DFT results

1. C2HfSe2Ti3 (P3m1), carbon-site boron (B_C) (next to 3 Hf and 3 Ti), substitution level 1/8: DFT (r2SCAN) substitution energy 0.68 eV
2. AsTi2 (P31m), titanium-site zirconium (Zr_Ti) (12-fold site), substitution level 1/18: OFR2 density of states within about 0.4 eV of the Fermi level 0.926 states/eV per atom
3. CaPdPtGe2 (P4/nmm), (100) surface, 6.5 Å film: DFT-PBEsol work function 4.14 eV
4. CdGeK2SSe3 (Cm): DFT (LDA) hole mass (harmonic mean over directions) 0.881 m_e
5. titanium trisulfide (TiS3) (P21/m), sulfur-site chromium (Cr_S) (site 3 of 3), substitution level 1/24: hybrid DFT (HSE06) theoretical widest gap near the Fermi level 0.859 eV, theoretical gap between filled and empty levels 0.859 eV, net spin moment of the cell 4 μB, largest spin moment on one atom 3.236 μB [measured: undoped TiS3 (P21/m): band gap = 1.3 eV]
6. Al3Ge2La3Rh (P-62m): PET-OMat-S (machine-learned potential) shear modulus (Hill average) 35.60 GPa, Young's modulus (Hill average) 91.85 GPa, elastic constant C11 91.91 GPa, elastic constant C12 52.07 GPa, elastic constant C13 61.40 GPa, elastic constant C33 141.2 GPa
7. AgCdKSe2 (P-1), silver-site lithium (Li_Ag) (site 2 of 2), substitution level 1/6: DFT-PBEsol substitution energy -1.43 eV
8. AlAu6Pd2 (C2/m): HSE12s theoretical band gap 0.00 eV
9. Ag3In2Sb2 (P-1): DFT (r2SCAN) mean distance to the nearest neighbour 2.813 Å, mean distance from Ag to its 7 nearest neighbours 2.887 Å
10. CoRh(110) (I41/amd), film 9.0 angstroms in thickness: DFT (r2SCAN) net moment 1.52 μB per atom
11. Cu2S4TaTl (Pm), tantalum-site antimony (Sb_Ta), substitution level 1/4: LC-ωPBE theoretical widest gap near the Fermi level 7.086 eV, theoretical gap between filled and empty levels 7.086 eV
12. Fe2Mn5 (C2/c): TM theoretical band gap 0.00 eV